## an O vacancy holding one H in amorphous In-Ti oxide (In:Ti = 5:1), mean over sites, Fermi level at the conduction band minimum, against ½O2 and ½H2
DD-PBE0 results
remark: a learned potential made the glass; not checked against measurements; single trapped electrons weren't searched, and may be lower in hybrids
defect formation energy, q = +1: 3.32 eV

## Cl_O defect in a-Ga-Zn-O (Ga/Zn = 2/1), mean over sites, Fermi level at the conduction band minimum, against ½Cl2 and ½O2
HSE06 (relaxed in HSE06) results
remark: a learned potential made the glass; not checked against measurements
defect formation energy, q = +1: 2.61 eV